First-principles data

Q: What does r2SCAN give for Cu2Zr3 (space group I4/mmm)?
A: The absorption of a small sphere in water (400 to 700 nm) is 14 μm²/μm³ and the absorption of a small sphere in water (700 to 1350 nm) is 5.3 μm²/μm³.

Q: What does r2SCAN give for Ag3Au2Mg3 (space group Pmmm)?
A: The reflectance (450 nm) is 73 %, the reflectance (550 nm) is 88 %, the reflectance (633 nm) is 88 % and the reflectance (650 nm) is 88 %.

Q: What does r2SCAN give for PrCoGa (space group Pnma)?
A: The mean Bader charge (Pr) is 1.24 e, the mean Bader charge (Co) is -0.59 e and the mean Bader charge (Ga) is -0.65 e.

Q: What does r2SCAN give for CsLiSO3·2H2O (space group Cm)?
A: The energy of formation is -1.48 eV/atom.